First-principles data

Task: estimate the r2SCAN ΔSCF on r2SCAN+rVV10 geometries result for a surface Zr atom (bonded to 6 O, and to Cl of the adsorbate; 1.6 Å below the adsorbate-free surface's top heavy atom) beside the adsorbed product of the step O-H* + SiH2Cl2 → O-SiH2Cl* + HCl on hydroxylated (-111) surface of monoclinic ZrO2 with 4.5 bridging OH groups per nm² (coverage 0.75 per nm²) (remark: its lab check passed, but had no case like this; its calibration, in a metal, may not carry over; the product may have lower forms; less sure for a transition metal in a compound).
Answer: Zr 3d5/2 core-level binding energy (CLBE, from the surface's pre-adsorption vacuum level, aligned to one measured peak) 186.11 eV